Calculated properties

MgVO3 (Cmcm) / DFT (LDA) (remark: doubtful: it includes the strain energy of another functional's geometry) / formation energy: -2.82 eV/atom
RbCs4AuP2 (R-3m, #166) / DFT (LDA) / formation energy: -0.41 eV/atom
Sr3Y2O6 (I4/mmm, #139) / DFT-PBEsol / formation energy: -3.03 eV/atom
Mg3Cd (Pm-3m) / DFT-r2SCAN / formation energy: -0.05 eV/atom [experiment: Mg3Cd (D019, P63/mmc): formation enthalpy -22 kJ/mol]
Li2MgZnAs2 (P-4m2, #115) / DFT-PBEsol / formation energy: -0.55 eV/atom
IrNiCu2 (P4mm, #99) / PET-OMat-S (machine-learned potential) / formation energy: 0.07 eV/atom
PdPt3Te4 (C2/m) / DFT-HSE06 / formation energy: -0.34 eV/atom
Mg4STe2Se (Pm, #6) / r2SCAN+rVV10 / formation energy: -1.25 eV/atom
MgZn4O5 (C2/m, #12) / DFT-HSE06 / formation energy: -1.69 eV/atom
NaCuAl2O4 (R-3m, #166), 1/1 superlattice / SevenNet-0 (machine-learned potential) / formation energy: -2.19 eV/atom
Bi4Se3O4 (Amm2, #38) / DFT-HSE06 / formation energy: -0.77 eV/atom
Zn6S5Te (Cm) / DFT-HSE06 / formation energy: -0.87 eV/atom
Mg2NbO3 (C2/m) / optB88-vdW (remark: doubtful: it includes the strain energy of another functional's geometry) / formation energy: -2.47 eV/atom
AlGa2B6 (R-3m, #166) / RPA@r2SCAN / formation energy: 0.24 eV/atom
Hf4NbMoC6 (C2/m, #12) / DFT-r2SCAN / formation energy: -0.89 eV/atom
SrCuF4 (I4/mcm, #140) / DFT-HSE06 / formation energy: -2.99 eV/atom